[PBEsol+U] La3Pd2O7 in I4/mmm: DOS within ~0.4 eV of EF = 0.184 states/eV per atom